According to PBEsol on HSE06 geometries, interstitial Ir in zinc-blende GaAs [F-43m] (charge +2, spin 1/2, about Cs symmetry, nucleus: As with 1 Ir at 2.44 Å and 3 Ga at 2.48 Å, 2.44 Å from the atom with the most spin) has an arsenic-75 quadrupolar coupling constant CQ of 18.5 MHz and a spin density integrated over the atom's Voronoi cell of 0.118 electrons.